Calculated properties

Compound & Symmetry & System & Functional & Remark & Result \\
\hline
CaMg4Ir & Pmma & neutral Ir-on-Mg antisite (site 1 of 3), 24-atom cell, from the pure elements & PET-OMat-S (machine-learned potential) & - & E_form 0.5 eV \\
ordered W₀.₅Mo₀.₅S₀.₂₅Te₁.₇₅ & P3m1, #156 & Nb_{W} defect (next to 6 Te), on 1 of 6 sublattice sites & rVV10 & - & energy of substitution -1.1 eV \\
Pt-Cu compound Pt₃Cu₂ & P4/m, #83 & V_{Cu} (q = 0) defect, Pt-rich limit, 30-atom supercell & r²SCAN & - & E_form 1.0 eV \\
orthorhombic zinc silicon nitride & Pna2₁, #33 & Sb_{Zn} defect, on 1 of 8 sublattice sites & HSE & - & unit-cell parameter a 5.280 angstrom; lattice constant b 6.377 angstrom; cell parameter along the c axis 5.083 angstrom; mean dopant-site bond length (CN = 4) 2.358 angstrom; ΔV/V (per-atom volumes) 3.904 % \\
GaAl₂B₂N₅ & Imm2, #44 & - & DFT-LDA & doubtful & hole eff. mass (directional harmonic avg.) 0.687 m₀ \\
YGeS & I4/mmm & - & PET-OMat-S (machine-learned potential) & - & Voigt–Reuss–Hill shear modulus 50.01 GPa; VRH Young's modulus 122.2 GPa; second-order elastic constant C11 161.7 GPa; second-order elastic constant C12 54.18 GPa; second-order elastic constant C13 25.51 GPa; second-order elastic constant C33 132.2 GPa \\
Ni-Cu-Zn-Al compound NiCuZnAl & F-43m, #216 & (110)-oriented surface, 8.2-Å-thick slab & vdW-DF3-opt1 & - & calculated band-gap energy 0.0 eV \\
SrMg₂CrN₄ (strontium magnesium chromium nitride) & Pmn2₁, #31 & S_{N} defect (site 1 of 3), on 1 of 16 sublattice sites & HSE & - & unit-cell parameter a 7.145 angstrom; lattice constant b 5.825 angstrom; cell parameter along the c axis 5.459 angstrom; average distance from the dopant site to its nearest neighbor 2.253 angstrom; ΔV/V (per-atom volumes) 4.851 % \\